Computed values

[PBEsol] Cu substituting for Si at the coincidence interface of Si-terminated CoSi2(111) with N-terminated wurtzite AlN(000-1), one solute atom per 1.10 nm², matched at 9:13 surface cells, rotated by 13.9°, AlN strained by 0.7% and 0.7% (remark: not checked against measurements; an idealized interface, with no sites tried inside the AlN): segregation energy from a substitutional site in bulk CoSi2 (negative if bound) (most stable site) = -1.11 eV
[r2SCAN+rVV10] a shorted capacitor of tetragonal (P4mm) KNbO3 (001) between LaO-ended LaNiO3(001) electrodes, 17 cation planes thick, ending in NbO2, cubic perovskite LaNiO3 strained to fit the film, started as one domain, polarity named as it started, planes counted from the interface that the polarization points away from (remark: not checked against measurements; the film split into two opposed domains, so its polarization and field are only means): mean cation Bader charge in cation plane 13 = 2.82 e, mean cation Bader charge in cation plane 14 = 0.83 e, mean cation Bader charge in cation plane 15 = 2.84 e, mean cation Bader charge in cation plane 16 = 0.83 e, mean cation Bader charge in cation plane 17 = 2.78 e
[PBEsol + non-self-consistent spin-orbit coupling on rescaled r2SCAN geometries] WC in P-6m2, free-standing 0.71 nm thick (0001) film, thickness 5 atomic layers, two W-terminated surfaces, plus an ordered top-side F adlayer, areal density 6.8 at./nm², T = 300 K, I ∥ [11-20] (remark: not checked against measurements): ballistic conductance per width (Fermi level shifted by -0.2 eV) = 5.09 G₀/nm, ballistic conductance per width (Fermi level shifted by -0.1 eV) = 5.24 G₀/nm, ballistic conductance per width (Fermi level shifted by +0.1 eV) = 4.90 G₀/nm, ballistic conductance per width (Fermi level shifted by +0.2 eV) = 4.94 G₀/nm
[r2SCAN+rVV10] initially bare Au(100), after adsorbing 0.7 H per nm², 1.34 nm² cell (remark: from a provisional projection): mean ICOHP of the intact back bonds to Au before the modification (surface Au bonded to 1 H of the added atoms) = -0.71 eV, mean ICOHP of the intact back bonds to Au after the modification (surface Au bonded to 1 H of the added atoms) = -0.62 eV
[LAK on r2SCAN geometries] non-crystalline Ga-Zn oxide of metal composition Ga:Zn = 1:1, O atom (of those within 4 Å) whose 1s level changes most at an O vacancy (charge +2) (remark: such values missed their lab check; a learned potential made the glass; most sites include a lasting rearrangement of the glass): size of the quadrupole coupling C_Q of ¹⁷O (mean over 36 sites) = 4.23 MHz, size of the quadrupole coupling C_Q of ¹⁷O (lowest of 36 sites) = 1.11 MHz, size of the quadrupole coupling C_Q of ¹⁷O (highest of 36 sites) = 6.29 MHz, scatter (1σ) of the size of the quadrupole coupling C_Q of ¹⁷O (over 36 sites) = 1.41 MHz, size of the quadrupole coupling C_Q of ¹⁷O (mean over the 12 sites where it's bonded to 2 Ga and 1 Zn) = 5.20 MHz, size of the quadrupole coupling C_Q of ¹⁷O (mean over the 3 sites where it's bonded to 2 Ga and 2 Zn) = 3.32 MHz
[LC-ωPBE-D3(BJ)/SMD//B3LYP-D4] Zr(OH)3–OZr(OH)3 + H3O⁺(aq) (Zr–O acid hydrolysis, ZrO2 cluster model), reactants plus 6 explicit H2O, etchant conc. 1 M, hydrolysis route (remark: this method missed its lab check; includes the metal's uptake of water; the metal may hold too few waters; forms with a further bridge, which can be much lower, were left out): Gibbs energy of the reactant complex relative to the separated reactants (25 °C) = -133.7 kJ/mol, Gibbs energy of the transition state relative to the separated reactants (Zr-O forms and Zr-O breaks, 25 °C) = -68.1 kJ/mol, Gibbs energy of the product complex relative to the separated reactants (25 °C) = -100.8 kJ/mol
[HSE06] interstitial hydrogen near the interface between HfSiO4 and Si(001), 0.1 Å into the Si from interface 1, the upper (001) face of Si against HfSiO4, bonded to 1 O at charge +1, bonded to 1 Si at charge -1 (remark: one site in one model; its rebonding leaves an atom further out short of a bond; this method missed its lab check): isotropic Si-29 hyperfine coupling of the atom with the most spin (charge state 0) = -225.0 MHz
[LAK on r2SCAN geometries] amorphous InGaZnO_x (In/Ga/Zn molar ratio 3/1/1), O atom (bonded to 1 In and 2 Ga; 3.81 Å from the defect) at interstitial H (charge -1; as a hydroxyl; nearest metals Ga at 2.4 Å, In at 2.5 Å, In at 2.6 Å, Ga at 2.9 Å and In at 3.1 Å) (remark: such values missed their lab check; a learned potential made the glass; it may ionize in a larger cell; metals trap two of the electrons, and in HSE06 such forms are almost never as stable as charge +1; includes a lasting rearrangement of the glass): quadrupole coupling C_Q of ¹⁷O = 5.24 MHz
[RPBE] Cu solutes at the symmetric Σ11 (113)[1-10] tilt boundary in fcc Al, solute coverage 1.08 atoms/nm² (remark: the same calculation in r2SCAN missed its lab check): segregation energy from its most stable site in bulk Al (negative if bound) (most stable site) = -0.05 eV
[ωB97M-V/SMD//B3LYP-D4] aqueous cleavage of the Si-O bond of SiF-O at a corner of the cage Si4O6, whose other corners bear H (a cluster model of SiO2) by water (helped by H3PO4), microsolvated by 3 extra waters, 1 mol/L etchant, associative route, not the most favorable path found (remark: this method missed its lab check): Gibbs energy barrier at 25 °C (largest rise from the reactants or any minimum reached first) = 40.5 kJ/mol
[r2SCAN] monoclinic HfO2 in P21/c, S on O's site next to interstitial H, charge +3, on the O site with 3 Hf at 2.04 to 2.14 Å (remark: such values missed their lab check): initial-state O 1s binding-energy shift from the perfect crystal (one atom 3.7 Å from the defect's centre) = 0.59 eV, initial-state O 1s binding-energy shift from the perfect crystal (one atom 3.8 Å from the defect's centre) = 0.61 eV, initial-state O 1s binding-energy shift from the perfect crystal (one atom 4.2 Å from the defect's centre) = 0.51 eV, initial-state O 1s binding-energy shift from the perfect crystal (one atom 4.4 Å from the defect's centre) = 0.45 eV, initial-state O 1s binding-energy shift from the perfect crystal (one atom 5.3 Å from the defect's centre) = 0.85 eV
[r2SCAN+rVV10] Mn5 adsorbed on clean wurtzite ZnO(10-10), minimum-energy configuration found, non-reacted with the surface (remark: this method missed its lab check; the flat form isn't level): binding energy per atom against free atoms (positive if bound) = 2.62 eV
[HSE06] In dangling bond (backed by two As and two O) with added H near the interface of Al2O3 on In-terminated InAs(001), depth 1.0 Å in InAs from interface 1, upper cation-terminated InAs(001)/Al2O3 interface (remark: one site in one model): net spin moment (charge state 0) = 0.00 μB
[HSE06] m-ZrO2, N substitutional on O paired with a Si substitutional on Zr (NO–SiZr), global-minimum configuration found for each charge state (remark: the supercell may bias an open shell's anisotropy; not checked against measurements): lowest principal value of the elastic dipole (positive if it expands the crystal) (charge +2, Fermi level at the valence band top) = -8.8 eV, middle principal value of the elastic dipole (positive if it expands the crystal) (charge +2, Fermi level at the valence band top) = 4.7 eV, highest principal value of the elastic dipole (positive if it expands the crystal) (charge +2, Fermi level at the valence band top) = 15.2 eV
[optB88-vdW//rev-vdW-DF2] MoF5(ads) on Mo3Si(110) (Si-term., 5.9 CH3/nm² preadsorbed), cell cross-section 1.35 nm^2 (remark: the same calculation in rev-vdW-DF2 missed its lab check on clean surfaces; the layer rearranges into a higher form than its reference, and a lower one may exist): adsorption energy (negative if bound) = -2.13 eV
[HSE06] corundum (Al2O3), Mg substitutional on Al paired with a N substitutional on O (MgAl–NO), charge 0, spin 1, about C1 symmetry, nucleus: Al with 5 O at 1.80 to 1.94 Å and 1 N at 2.25 Å, 2.25 Å from the atom with the most spin (remark: the isotropic part lacks core polarization): isotropic ²⁷Al hyperfine coupling a = -10.6 MHz, axial ²⁷Al hyperfine coupling b (A∥ = a + 2b) = 2.21 MHz